We ran r2SCAN on the ordered Ba₀.₂₅Sr₀.₇₅S (110) surface [No. 123] (12.2 Å film) and found that its surface energy per unit area is 0.40 J/m2.

We ran r2SCAN on a neutral Ge vacancy in Mg3Rh3Ge [R-3m] (28-atom cell) and found that its electronic density of states near the Fermi level (within about 0.4 eV) is 0.283 states/eV per atom.

When Ti8Co6PdPt [P2/m] is calculated with PBEsol (remark: doubtful), the volume is 13.4 A^3/atom.

We ran WC on Y₃InO [No. 221] and found that its electronic density of states near the Fermi level (within about 0.4 eV) is 0.617 states/eV per atom.

When Fe₂P₂O₇ [No. 14] is calculated with PBEsol+DMFT, the largest persistent d-electron local moment in the paramagnet is 3.880 Bohr magnetons and the max. instantaneous d moment is 3.896 Bohr magnetons.

We ran PBEsol on Ta4Pt4Al3In [P-43m] and found that its Voigt–Reuss–Hill shear modulus is 81.35 GPa, its Young's modulus E in the Hill approximation is 213.0 GPa, its maximum zone-centre vibrational frequency of the computational cell is 315.6 cm-1, its alloy formation enthalpy from the F-43m parent compounds TaPtAl and TaPtIn is 3.258 meV/atom, its Poisson's ratio (Voigt–Reuss–Hill average) is 0.309 and its isotropic aggregate V_P is 4.813 km s⁻¹.

We ran HSE06 on the NiPt (11-20) surface [No. 156] (5.3 Å film) (remark: doubtful: it includes the strain energy of another functional's geometry) and found that its surface energy per unit area is 1.91 J/m2.

We ran LDA on the Ta₂NbVN₄ (11-20) surface [No. 187] (5.8 Å film) (remark: doubtful: it includes the strain energy of another functional's geometry) and found that its surface energy per unit area is 3.57 J/m2.

When neutral gallium on the antimony site (site 7 of 7) in In₆GaSb₇ [No. 1] (28-atom cell, from the pure elements) is calculated with PBEsol, the formation energy E_f is 1.26 eV.

We ran r2SCAN on Ag substituting for Mg (11-fold site) in Mg3Pt2Sn2 [P63/mmc] (1 in 18) and found that its lattice parameter a is 4.469 Å, its unit-cell parameter c is 16.19 Å, its mean distance between the dopant and its 11 nearest neighbours is 2.895 Å and its atomic volume change ΔΩ/Ω_0 is -0.297 %.

When phosphorus replacing carbon (site 1 of 7) in Hf₃Ta₃NbC₇ [No. 107] (14.3% P) is calculated with r2SCAN, the lattice parameter a is 3.223 Å, the unit-cell parameter c is 34.34 Å, the mean distance between the dopant and its 6 nearest neighbours is 2.652 Å and the atomic volume change ΔΩ/Ω_0 is 9.217 %.

When the KSmF₄ (001) surface [No. 62] (7.7 Å film) is calculated with PBEsol, the surface energy per unit area is 0.39 J/m2.

We ran PBEsol on a neutral Te interstitial in La2BiSbTe2 [P-4m2] (24-atom cell, from the pure elements) (remark: doubtful) and found that its formation energy E_f is 3.40 eV.

When a slab model of the (001) surface of TaPt₂ (about 10 Å thick, with Ag for the outermost Pt) is calculated with HSE06, the theoretical energy gap is 0.00 eV.

We ran MACE-MPA-0 (machine-learned potential) on Bi substituting for Te (next to 2 Cd and 2 Mg) in MgCd3Te4 [Amm2] (1 in 16) and found that its energy of substitution is 1.56 eV.

We ran r2SCAN on the WCoPt₂ (100) surface [No. 139] (5.7 Å film) and found that its mean nearest-neighbour distance is 2.654 Å, its z_max − z_min of the slab's atomic positions is 3.826 Å and its shortest interatomic distance d_min is 2.639 Å.

When the LiO₂ (001) surface [No. 205] (7.2 Å film) is calculated with HSE06, the electronic density of states near the Fermi level (within about 0.2 eV) is 0.543 states/eV per atom.

We ran HISS on a slab model of the (100) surface of BaMgAsF (about 11 Å thick (on the ordered crystal's own axes), with Bi for the outermost As) and found that its theoretical direct gap E_g,dir is 0.973 eV.

When neutral titanium on the niobium site (8-fold site) in Ti₄Nb₃Pd [No. 47] (32-atom cell) is calculated with PBEsol, the electronic density of states near the Fermi level (within about 0.4 eV) is 1.382 states/eV per atom.

We ran PBEsol on Ti₃In [No. 225] and found that its electronic density of states near the Fermi level (within about 0.4 eV) is 1.416 states/eV per atom, its degree of spin polarisation around E_F is -7.18 % and its largest atomic spin magnetic moment is 0.951 Bohr magnetons.

When chromium replacing silicon in TiSi₂ [No. 153] (1 in 18) is calculated with vdW-DF, the electronic density of states near the Fermi level (within about 0.4 eV) is 0.519 states/eV per atom.

We ran r2SCAN on the BaAgZn₂ (11-20) surface [No. 160] (4.5 Å film) and found that its surface energy per unit area is 0.68 J/m2.

We ran PBEsol on nitrogen replacing oxygen in Sr₂ScRuO₆ [No. 148] (1 in 18) (remark: not the ground state; doubtful: two programs disagree under PBEsol) and found that its energy of substitution is 3.50 eV.

When a nanosheet of PtOF₂ [No. 29] (1 layer) is calculated with r2SCAN+D3(BJ), the cleavage energy E_cl is 0.30 J/m2.

We ran PBEsol on ordered ZrW₀.₅Mo₁.₅ [No. 166] and found that its electronic density of states near the Fermi level (within about 0.4 eV) is 0.593 states/eV per atom.

When Mg2Y3Sc [P4/mmm] is calculated with r2SCAN, the lattice parameter a is 3.714 Å and the unit-cell parameter c is 12.31 Å.

When Nb substituting for Ta (site 2 of 2) in Ta2WMoSe8 [P3m1] (1 in 6) is calculated with r2SCAN+D3(BJ), the electronic density of states near the Fermi level (within about 0.4 eV) is 0.362 states/eV per atom.

When the Pt₂Sn₃ (10-11) surface [No. 167] (11.1 Å film) is calculated with r2SCAN (remark: doubtful), the electronic density of states near the Fermi level (within about 0.2 eV) is 0.504 states/eV per atom.

When Zr2TiZn3 [P4/mmm] is calculated with PBEsol, the theoretical energy gap is 0.00 eV.

We ran PBEsol on the InGa₃PSb₃ (010) surface [No. 1] (6.4 Å film) and found that its E_vac − E_CBM is 4.57 eV.

We ran PBEsol on a slab model of the (001) surface of Mn₄Al₃ (about 10 Å thick ({100} on the underlying cubic axes), with Ga for the outermost Al) and found that its mean nearest-neighbour distance is 2.427 Å, its distance between the outermost atomic planes is 8.694 Å and its substituent–host NN distance in the slab is 2.516 Å.

We ran LDA on the Ti₃Ni (001) surface [No. 63] (6.1 Å film) (remark: doubtful: it includes the strain energy of another functional's geometry) and found that its surface energy per unit area is 2.36 J/m2.